[WC] luzonite-type GaIn3As4 (P-43m): enthalpy of formation = -0.2 eV/atom